With DFT-HSE06, we obtain for the (100) facet of Pd1 Zn3 (I4/mmm) (film thickness 7.4 Å) a near-Fermi-level density of states (DOS, window half-width ≈ 0.2 eV) of 0.232 states/eV per atom. Calculations on the (001) surface of LaCrF6 (Fm-3m) (12.6 Å film) with PBEsol+U yield a net magnetization of 0.4 μB/atom. With SCAN0, we obtain for Ge1 Mg1 O6 Sc2 (R3) a calculated largest spacing between adjacent energy levels near the Fermi level of 7.413 eV and a calculated electronic gap between occupied and empty levels of 7.413 eV. Calculations on 1T-platinum diselenide with r2SCAN+rVV10 yield a near-Fermi-level density of states (DOS, window half-width ≈ 0.4 eV) of 0.207 states/eV per atom. With DFT-r2SCAN, we obtain for Ag incorporated on the In sublattice in Au1 In2 (Fm-3m) (1 of 16 replaced) (remark: doubtful) an energy of substitution of 0.5 eV. With SCAN+rVV10, we obtain for a neutral As-site vacancy (site 4 of 4) in Al3 As4 In4 Sb3 (Imm2) (28-atom supercell, referenced to the pure elements) (remark: doubtful: it includes the strain energy of another functional's geometry) an E_form of 2.8 eV. With DFT-r2SCAN, we obtain for Ni1 Si5 Zr6 (Amm2) (middle dopant–dopant configuration) (remark: doubtful) an E(pair) − E(isolated defects) of 0.508 eV. With DFT-PBEsol, we obtain for Pt9Li2Ag (P-3m1) a heat of formation of -0.2 eV/atom. Calculations on a neutral Ge-site vacancy in ordered Sn0.5Ge0.5Se2 (P-42c) (24-atom supercell) with DSH yield a calculated largest spacing between adjacent energy levels near the Fermi level of 2.140 eV and a calculated electronic gap between occupied and empty levels of 2.140 eV. With DFT-PBEsol, we obtain for Ag1 Cd1 Mg1 Sc3 (I4/mmm) a near-Fermi-level density of states (DOS, window half-width ≈ 0.4 eV) of 1.022 states/eV per atom, a Hill shear modulus of 36.81 GPa, a Hill-averaged Young's modulus of 94.11 GPa, a highest phonon frequency at q = 0 for the cell used in the calculation of 261.7 1/cm, a Mg2Sc3Ag–Cd2Sc3Ag mixing energy (P4/mmm endmembers as reference) of -7.554 meV atom⁻¹ and a ν_H of 0.278. With optPBE-vdW, we obtain for the (100) facet of Mo1 Ta3 (Pmma) (film thickness 11.5 Å) a workfunction of 4.9 eV. Calculations on Bi incorporated on the Sn sublattice in Ag3 Au7 Sn2 (P2/m) (1 of 4 replaced) with DFT (LDA) (remark: doubtful: it includes the strain energy of another functional's geometry) yield an energy of substitution of 0.5 eV.